monoclinic Zr2SeS [Pc, #7] by HSE03 (remark: doubtful: it includes the strain energy of another functional's geometry) -> energy of mixing from ZrS and ZrSe in the I41md structure 25.10 meV/atom